## α-cristobalite SiO₂(101) slab terminated by 4.9 single Si–OH groups per nm² of surface, etch step (*O)3Si(NH2) + HF(g) + H2O(g) → (*O)3SiF + H2O(g) + NH3(g) (HF replacing NH2, with H2O as the proton's relay), 1.63 nm² cell
HSE06-D3(BJ)//r2SCAN+rVV10 results
calculated band gap of the thin slab before the reaction step, including surface states: 6.96 eV
slab valence band maximum (VBM) including surface states, relative to vacuum, before reaction: -8.25 eV
vacuum-referenced lowest unoccupied eigenvalue of the slab prior to the step: -1.28 eV
calculated band gap Eg of the thin slab after reaction (surface states included, any gas-phase product removed): 7.65 eV
vacuum-referenced energy of the slab's highest occupied state after reaction and desorption of any volatile product: -9.14 eV
lowest unoccupied orbital energy ε_LUMO of the slab relative to E_vac (post-step, any volatile product removed): -1.49 eV

## buckled-dimer p(2×2) phase of the pristine Si(100) surface, etch step Br2(g) → 2 Br (each on 1 Si) (Br2 breaking its Br-Br bond), 1.18 nm² cell
HSE06-D3(BJ)//r2SCAN+rVV10 results
remark: its k-points omit Γ, so the gap may be too wide
calculated band gap of the thin slab before the reaction step, including surface states: 0.80 eV
slab valence band maximum (VBM) including surface states, relative to vacuum, before reaction: -5.50 eV
vacuum-referenced lowest unoccupied eigenvalue of the slab prior to the step: -4.70 eV
calculated thin-slab energy gap with the products still on the surface, taking surface states into account: 0.96 eV

## β-Si3N4(0001) with 6.0 OH and 6.0 NH per nm², etch step (*N)2(*NH)Si(OH) + HF(g) + HF(g) → (*N)2(*NH)SiF + HF(g) + H2O(g) (HF replacing OH, with a second HF as the proton's relay), 1.50 nm² cell
HSE06-D3(BJ)//r2SCAN+rVV10 results
remark: one edge is a state of the slab's back; the surface is metastable, as it has a lower form
calculated band gap of the thin slab before the reaction step, including surface states: 5.02 eV
slab valence band maximum (VBM) including surface states, relative to vacuum, before reaction: -7.26 eV
vacuum-referenced lowest unoccupied eigenvalue of the slab prior to the step: -2.24 eV
calculated band gap Eg of the thin slab after reaction (surface states included, any gas-phase product removed): 5.01 eV
vacuum-referenced energy of the slab's highest occupied state after reaction and desorption of any volatile product: -7.22 eV
lowest unoccupied orbital energy ε_LUMO of the slab relative to E_vac (post-step, any volatile product removed): -2.21 eV